Compound, Symmetry, Theory, net magnetic moment μ [μB/atom]
Mg6AuGa2, P-62m, DFT-r2SCAN, 0.0
TaVOs, I4mm, DFT-r2SCAN, 0.0
MoTcZn, I4mm, DFT-r2SCAN, 0.0
Ti2TaB4, Imm2, DFT-r2SCAN, 0.0
CsHfF5, P4/mmm, DFT-r2SCAN, 0.0
PbZnTi2O6, R3, DFT-r2SCAN, 0.0
CsP2ON3, Ima2, DFT-r2SCAN, 0.0
Li2CuGe, F-43m, DFT-r2SCAN, 0.0
Zr3V2Sn3B, P63/mcm, DFT-r2SCAN, 0.0
cubic calcium metatantalate, -, DFT-r2SCAN, 0.0
La3Ga, Cmcm, DFT-r2SCAN, 0.0
thorium diselenide (ThSe2), Pnma, rev-vdW-DF2, 0.0